When monoclinic LaSc3S6 [P21/m, No. 11] is calculated with DFT (r2SCAN), the energy above hull is 32 meV/atom, the cohesive energy is 5.64 eV/atom and the density is 3.65 g/cm³.
We ran DFT (r2SCAN) on tetragonal Sc3ZrCu2 [P4mm, No. 99] and found that its unscreened plasma energy of free electrons is 2.87 eV, its least unscreened plasma energy over polarisations is 2.02 eV, its lowest plasmon is 13.52 eV, its plasmonic quality −ε1/ε2 at 633 nm is 0.21, its sunlight absorbed by an opaque piece is 41 % and its daylight through a 10 nm film is 28 %.
When rhombohedral CsLiHg2Cl6 [R-3, No. 148] is calculated with r2SCAN+rVV10, the nearest neighbours (Li–Cl) is 2.58 Å, the nearest neighbours (Hg–Cl) is 2.65 Å and the nearest neighbours (Cs–Cl) is 3.46 Å.
When orthorhombic MgSc2Se3 [Immm, No. 71] is calculated with DFT (r2SCAN), the electrons per atom (filled shells, Sc 3d) is 2.0, the band centre from the Fermi level (filled shells, Sc 3d) is -3.13 eV, the electrons per atom (filled shells, Se 4p) is 5.0 and the band centre from the Fermi level (filled shells, Se 4p) is -5.17 eV.